{"compound": "C17H12I2N2O2", "space_group": "#5", "method": "r2SCAN+rVV10", "mean Bader charge (C) [e]": 0.23, "mean Bader charge (H) [e]": 0.08, "mean Bader charge (O) [e]": -1.21, "mean Bader charge (N) [e]": -1.31, "mean Bader charge (I) [e]": 0.09}
{"compound": "Sr2YNbO6", "space_group": "#225", "method": "DFT-r2SCAN", "mean Bader charge (Sr) [e]": 1.66, "mean Bader charge (Y) [e]": 2.20, "mean Bader charge (Nb) [e]": 2.89, "mean Bader charge (O) [e]": -1.40}
{"compound": "V8Pt", "space_group": "I4/mmm", "method": "DFT-r2SCAN", "mean Bader charge (V) [e]": 0.23, "mean Bader charge (Pt) [e]": -1.83}
{"compound": "Ca[B(OH)4]2·2H2O", "space_group": "P2/c", "method": "r2SCAN+rVV10", "mean Bader charge (Ca) [e]": 1.65, "mean Bader charge (H) [e]": 0.63, "mean Bader charge (B) [e]": 2.44, "mean Bader charge (O) [e]": -1.41}
{"compound": "Ba3MgRu2O9", "space_group": "P-3m1", "method": "DFT-r2SCAN", "mean Bader charge (Ba) [e]": 1.59, "mean Bader charge (Mg) [e]": 1.77, "mean Bader charge (Ru) [e]": 2.07, "mean Bader charge (O) [e]": -1.19}
{"compound": "C28H24N2O2S", "space_group": "#5", "method": "r2SCAN+rVV10", "mean Bader charge (C) [e]": 0.12, "mean Bader charge (H) [e]": 0.07, "mean Bader charge (O) [e]": -1.23, "mean Bader charge (N) [e]": -1.31, "mean Bader charge (S) [e]": 0.05}
{"compound": "LaRhO3", "space_group": "Pnma", "method": "DFT-r2SCAN", "mean Bader charge (La) [e]": 2.16, "mean Bader charge (Rh) [e]": 1.32, "mean Bader charge (O) [e]": -1.16}
{"compound": "La3Cu3Sb4", "space_group": "I-43d", "method": "DFT-r2SCAN", "mean Bader charge (La) [e]": 1.53, "mean Bader charge (Cu) [e]": -0.34, "mean Bader charge (Sb) [e]": -0.89}
{"compound": "C17H13NO2", "space_group": "#4", "method": "r2SCAN+rVV10", "mean Bader charge (C) [e]": 0.16, "mean Bader charge (H) [e]": 0.06, "mean Bader charge (O) [e]": -1.17, "mean Bader charge (N) [e]": -1.19}
{"compound": "Sr2Ag2Zn", "space_group": "#12", "method": "DFT-r2SCAN", "mean Bader charge (Sr) [e]": 1.30, "mean Bader charge (Ag) [e]": -1.11, "mean Bader charge (Zn) [e]": -0.40}
{"compound": "HfZr2Ge2", "space_group": "#127", "method": "DFT-r2SCAN", "mean Bader charge (Hf) [e]": 0.83, "mean Bader charge (Zr) [e]": 1.24, "mean Bader charge (Ge) [e]": -1.66}
{"compound": "SrZnAsO", "space_group": "#164", "method": "DFT-r2SCAN", "mean Bader charge (Sr) [e]": 1.53, "mean Bader charge (Zn) [e]": 0.62, "mean Bader charge (As) [e]": -0.70, "mean Bader charge (O) [e]": -1.45}